Calculated properties

At the ωB97M-V/SMD//B3LYP-D4 level, the aqueous cleavage of the Si-O bond of Si(OSi(OH)3)(OH)2-OSi(OH)3 (a cluster model of SiO2) by F⁻ (3 further explicit waters, etchant at 1 mol/L, associative path) (remark: this method missed its lab check) shows a Gibbs free energy of the reactant complex relative to the separated reactants at 25 °C of -10.3 kJ/mol, a ΔG‡(TS1) vs. separated reactants (Si–F formation, 25 °C) of 26.7 kJ/mol, a ΔG<sub>IM</sub> relative to the sum of the isolated reactants (adduct intermediate, T = 25 °C) of 4.5 kJ/mol, a free energy of the second transition state (Si–O bond breaking) relative to the isolated reactants at 25 °C of 42.4 kJ/mol and a product-complex free energy at 25 °C, referenced to the free reactants of 14.9 kJ/mol. At the LC-ωPBE-D3(BJ)/SMD//B3LYP-D4 level, the aqueous HO<sub>2</sub>⁻ etch step that breaks the Si-Ge bond of the SiGe model cluster SiH<sub>2</sub>(GeH<sub>3</sub>)-GeH<sub>3</sub> but not the etchant's O-O bond (3 further explicit waters, etchant at 1 mol/L, associative path) (remark: this method missed its lab check) shows a Gibbs free energy of the reactant complex relative to the separated reactants at 25 °C of 19.7 kJ/mol, a ΔG‡(TS1) vs. separated reactants (Si–O formation, 25 °C) of 36.1 kJ/mol, a relative free energy ΔG of the adduct IM1 at 25 °C (separated reactants taken as zero) of 30.5 kJ/mol, a relative Gibbs energy ΔG of INT2 (bond cleaved, incoming group bound to the central atom, 25 °C, separated reactants as zero) of 54.0 kJ/mol, a relative Gibbs energy of the third transition state (hydrogen transfer, 25 °C, separated reactants = 0) of 53.2 kJ/mol and a product-complex free energy at 25 °C, referenced to the free reactants of -43.0 kJ/mol. At the ωB97M-V/C-PCM//B3LYP-D4 level, the aqueous oxidation of the Si-Si bond of Si(OH)3-SiH3 (a cluster model of silicon) by H2O2 (3 further explicit waters, etchant at 1 mol/L, multistep oxidation) (remark: this method missed its lab check) shows a Gibbs free energy of the reactant complex relative to the separated reactants at 25 °C of 17.0 kJ/mol, a relative free energy ΔG of the adduct IM1 at 25 °C (separated reactants taken as zero) of 73.9 kJ/mol, a G<sub>rel</sub> of intermediate 2 (adduct, 25 °C, reference: reactants at infinite separation) of 54.4 kJ/mol, a Gibbs energy of the third transition state relative to the separated reactants (Si-O forms, Si-Si breaks, O-O breaks and 2 H transfers, 25 °C) of 99.8 kJ/mol and a product-complex free energy at 25 °C, referenced to the free reactants of -541.3 kJ/mol. At the ωB97M-V/SMD//B3LYP-D4 level, the aqueous cleavage of the Si-C bond of Si(OSiH3)2(OH)-CH3 (a cluster model of a low-k organosilicate) by HF2⁻ (3 further explicit waters, etchant at 1 mol/L, associative path) (remark: this method missed its lab check) shows a Gibbs free energy of the reactant complex relative to the separated reactants at 25 °C of 24.3 kJ/mol, a Gibbs free energy difference ΔG at 25 °C of transition state 1 (Si-F formation accompanied by H transfer) with respect to the sum of the isolated reactants of 78.7 kJ/mol, a ΔG<sub>IM</sub> relative to the sum of the isolated reactants (adduct intermediate, T = 25 °C) of 51.3 kJ/mol, a Gibbs free energy of TS2 (Si–C bond cleavage with H transfer) relative to the separated reactants at 25 °C of 158.8 kJ/mol and a product-complex free energy at 25 °C, referenced to the free reactants of -77.4 kJ/mol. According to LC-ωPBE-D3(BJ)/SMD//B3LYP-D4, aqueous-phase scission of the silicon–oxygen bond in Si(OH)F<sub>2</sub>-OSi(OH)<sub>3</sub> (a molecular model for SiO<sub>2</sub>) by the F⁻ ion (3 further explicit waters, etchant at 1 mol/L, associative path) (remark: this method missed its lab check) has a Gibbs free energy of the reactant complex relative to the separated reactants at 25 °C of -6.5 kJ/mol, a ΔG‡(TS1) vs. separated reactants (Si–F formation, 25 °C) of 15.7 kJ/mol, a relative free energy ΔG of the adduct IM1 at 25 °C (separated reactants taken as zero) of -20.8 kJ/mol, a relative free energy of TS2 at 25 °C (Si-O bond formation, separated reactants taken as zero) of 19.1 kJ/mol, a G<sub>rel</sub> of intermediate 2 (adduct, 25 °C, reference: reactants at infinite separation) of 11.9 kJ/mol and a Gibbs energy ΔG at 25 °C of the third TS referenced to the separated reactants (Si–O bond rupture accompanied by 3 hydrogen transfers) of 45.8 kJ/mol. According to PBE0-D3(BJ)/SMD//B3LYP-D4, the aqueous oxidation of the Si-Si bond of Si(OH)-Si under the dimer of a nine-atom cage cut from Si(100) and capped with H (a cluster model of silicon) by peracetic acid (3 further explicit waters, etchant at 1 mol/L, multistep oxidation) (remark: this method missed its lab check) has a Gibbs free energy of the reactant complex relative to the separated reactants at 25 °C of 10.6 kJ/mol, a Gibbs free energy of the first transition state (Si-O bond formation and 2 H transfers) relative to the separated reactants at 25 °C of 72.5 kJ/mol, a ΔG<sub>IM</sub> relative to the sum of the isolated reactants (adduct intermediate, T = 25 °C) of 69.3 kJ/mol, a G<sub>rel</sub> of TS2 (Si–O formation, Si–Si and O–O scission, 25 °C, zero at isolated reactants) of 71.5 kJ/mol and a product-complex free energy at 25 °C, referenced to the free reactants of -476.4 kJ/mol. According to ωB97M-V/C-PCM//B3LYP-D4, low-k OSG Si-O scission by HF with HCl (aqueous, cluster model Si(OSiH<sub>3</sub>)<sub>2</sub>(CH<sub>3</sub>)-OSiH<sub>3</sub>) (3 further explicit waters, etchant at 1 mol/L, its parts already together, associative path) (remark: this method missed its lab check) has a Gibbs free energy of the reactant complex relative to the separated reactants at 25 °C of 30.5 kJ/mol, a Gibbs free energy of the first transition state (Si-F bond formation and 3 H transfers) relative to the separated reactants at 25 °C of 84.2 kJ/mol, a relative free energy ΔG of the adduct IM1 at 25 °C (separated reactants taken as zero) of 55.8 kJ/mol, a G<sub>rel</sub> of intermediate 2 (adduct, 25 °C, reference: reactants at infinite separation) of 56.8 kJ/mol and a product-complex free energy at 25 °C, referenced to the free reactants of 20.3 kJ/mol. According to PBE0-D3(BJ)/SMD//B3LYP-D4, the cleavage of the Si–Si bond in the Si cluster model Si(OH)<sub>3</sub>-SiH<sub>3</sub> by aqueous HF<sub>2</sub>⁻ (2 further explicit waters, etchant at 1 mol/L, associative path) (remark: this method missed its lab check) has a Gibbs free energy of the reactant complex relative to the separated reactants at 25 °C of 2.6 kJ/mol, a ΔG‡(TS1) vs. separated reactants (Si–F formation, 25 °C) of 52.3 kJ/mol, a ΔG<sub>IM</sub> relative to the sum of the isolated reactants (adduct intermediate, T = 25 °C) of 29.1 kJ/mol, a relative Gibbs free energy of transition state 2 at 25 °C (Si–Si bond cleavage and H transfer, separated reactants taken as zero) of 54.3 kJ/mol and a product-complex free energy at 25 °C, referenced to the free reactants of -94.0 kJ/mol. According to ωB97M-V/C-PCM//B3LYP-D4, aqueous Si-N scission with H<sub>3</sub>PO<sub>4</sub> as the etching species (Si(CH<sub>3</sub>)(OH)<sub>2</sub>-NHSiH<sub>3</sub> cluster for SiCN) (3 further explicit waters, etchant at 1 mol/L, associative path) (remark: this method missed its lab check) has a Gibbs free energy of the reactant complex relative to the separated reactants at 25 °C of 20.6 kJ/mol, a ΔG‡(TS1) vs. separated reactants (Si–O formation, 25 °C) of 42.2 kJ/mol, a ΔG<sub>IM</sub> relative to the sum of the isolated reactants (adduct intermediate, T = 25 °C) of 7.3 kJ/mol, a free energy of the second transition state (Si–N bond breaking) relative to the isolated reactants at 25 °C of 5.6 kJ/mol and a product-complex free energy at 25 °C, referenced to the free reactants of -38.7 kJ/mol. At the ωB97M-V/C-PCM//B3LYP-D4 level, the aqueous cleavage of the B-O bond of B(OH)2-OSi(OH)3 (a cluster model of borosilicate glass) by F⁻ with NH4⁺ (3 further explicit waters, etchant at 1 mol/L, its parts already together, associative path) (remark: this method missed its lab check) shows a Gibbs free energy of the reactant complex relative to the separated reactants at 25 °C of 4.6 kJ/mol, a ΔG‡(TS1) vs. separated reactants (B–F formation, 25 °C) of 35.2 kJ/mol, a ΔG<sub>IM</sub> relative to the sum of the isolated reactants (adduct intermediate, T = 25 °C) of -5.0 kJ/mol, a free energy of the second transition state (B–O bond breaking) relative to the isolated reactants at 25 °C of 54.2 kJ/mol and a product-complex free energy at 25 °C, referenced to the free reactants of 1.3 kJ/mol. According to LC-ωPBE-D3(BJ)/SMD//B3LYP-D4, neutral hydrolysis of the Si–C bond of the SiC or SiCO model cluster Si(OH)<sub>3</sub>-CH<sub>2</sub>SiH<sub>3</sub> in water (no further explicit waters, etchant at 1 mol/L, direct path with no adduct) (remark: this method missed its lab check) has a Gibbs free energy of the reactant complex relative to the separated reactants at 25 °C of 9.8 kJ/mol, a Gibbs energy of the transition state relative to the separated reactants (Si-O forms, Si-C breaks and H transfer, 25 °C) of 205.7 kJ/mol and a product-complex free energy at 25 °C, referenced to the free reactants of -61.7 kJ/mol. At the PBE0-D3(BJ)/SMD//B3LYP-D4 level, the joint attack of HF and H<sub>3</sub>O⁺ in water that cleaves the Ge–O bond of Ge(OH)<sub>3</sub>-OSiH<sub>3</sub> (a molecular model of SiGe oxide) (3 further explicit waters, etchant at 1 mol/L, its parts already together, associative path) (remark: this method missed its lab check) shows a Gibbs free energy of the reactant complex relative to the separated reactants at 25 °C of 22.1 kJ/mol, a Gibbs free energy difference ΔG at 25 °C of transition state 1 (Ge-F formation accompanied by H transfer) with respect to the sum of the isolated reactants of 40.8 kJ/mol, a relative free energy ΔG of the adduct IM1 at 25 °C (separated reactants taken as zero) of 31.8 kJ/mol, a G<sub>rel</sub> of intermediate 2 (adduct, 25 °C, reference: reactants at infinite separation) of 24.6 kJ/mol, a free energy at 25 °C of the third activated complex (cleavage of the Ge-O bond) with the separated reactants taken as zero of 28.6 kJ/mol and a product-complex free energy at 25 °C, referenced to the free reactants of 22.7 kJ/mol.